Calculations on Ba₆Ga₂O (#14) with DFT-r2SCAN (remark: the magnetic order is undecided) yield a largest atomic moment of 0.05 μB, a magnetisation of 0.04 T and a size of the spin polarisation at Fermi level of 2 %.

Calculations on the (101̄0) surface plane of Tc₂Fe₃Al₄ (#164) with DFT-r2SCAN yield a work function of 4.26 eV.

With HSE06+D3, we obtain for CdGa₄Sb₄S (#160) a volume of 27.1 Å³ per atom.

With r2SCAN+rVV10, we obtain for SnNbTe6 (C2/m) a formation energy of -0.26 eV per atom.